Simulation summary

compound	case	method	remark	activation energy E<sub>a</sub> with respect to the adsorbed reactant state [eV]	effective barrier (largest energy rise from an earlier to a later state along the pathway, including desorption) [eV]
a-SiO<sub>2</sub> with 2.1 OSiMe3/nm² and 2.1 OH/nm²	etch step (*O)3Si(OH) + HF(g) + NH3(g) → (*O)3SiF + H2O(g) + NH3(g) (HF replacing OH, with NH3 as the proton's relay), at the Si that starts bonded to O at 1.60, O at 1.61, O at 1.62 and O at 1.65 Å, whose 1.62 Å bond breaks, 1.45 nm² cell	HSE06-D3(BJ)//r2SCAN+rVV10	r2SCAN+rVV10 missed its lab check on barriers; a proton is already shared or passed in the adsorbed state; one patch of a glass that a learned potential made; one site of one small amorphous model	1.04	1.33